Calculated properties

Al<sub>4</sub>P<sub>3</sub>N (space group P-43m, no. 215) was studied in r2SCAN meta-GGA (remark: without LO-TO splitting), where its highest Γ-point phonon frequency equals 525 1/cm. Within DFT-LDA, ordered Cd<sub>0.625</sub>Hg<sub>0.375</sub>Te (space group Pm, no. 6) (ordered Pm structure with 54% unlike-atom pairs) is found to have a ΔH<sub>f</sub> of -0.3 eV per atom. YNbO4 (space group Pmn21) was studied in PBE+rVV10L (remark: doubtful: it includes the strain energy of another functional's geometry), where its ΔH<sub>f</sub> equals -3.0 eV per atom. Within PBE+D3(BJ), B3 ZnO is found to have a ΔH<sub>f</sub> of -1.4 eV per atom. As measured, ZnO (hexagonal, P63mc) has a formation enthalpy of -1.807 eV/atom (298 K). Within DFT (PBEsol), WC-type NbN is found to have a wavenumber of the lowest-lying optical phonon at the Brillouin zone centre (negative if imaginary) of 524.9 1/cm. ordered Cd<sub>0.75</sub>Zn<sub>0.25</sub>Te<sub>0.5</sub>Se<sub>0.5</sub> (space group Amm2, no. 38) was studied in r2SCAN meta-GGA, where its calculated E<sub>g</sub> (direct) equals 0.901 eV. Within r2SCAN meta-GGA, Nb<sub>2</sub>MoSi<sub>6</sub> (space group C222, no. 21) (biaxially strained by -1.5% in the (001) plane) is found to have a cell volume per atom of 14 Å3/atom. VNbC2 (space group P-6m2) was studied in AM05, where its net spin moment equals 0.1 Bohr magnetons per atom. Pd5SiSn (space group R3m) (at 8 GPa) was studied in DFT (PBEsol), where its electronic density of states near the Fermi level (within about 0.2 eV) equals 0.354 states/eV per atom. Within PET-OMAD-S (machine-learned potential), ordered GeS<sub>0.5</sub>Se<sub>0.5</sub> (space group R-3m, no. 166) is found to have a cell volume per atom of 20 Å3/atom. Within vdW-DF-cx, PbGeO2 (space group Cm) (remark: doubtful) is found to have a direction-averaged hole mass m<sub>h</sub> (harmonic mean) of 1.988 m0. Within DFT (PBE), Hf4CN2 (space group I-4m2) (-2.25% uniaxial strain along [110], other dimensions held) is found to have a mean distance to the closest neighbouring atom of 2.233 Å, a shortest C–neighbor distance in the first coordination shell of 2.261 Å and a maximum distance from C to its first-shell neighbors of 2.297 Å.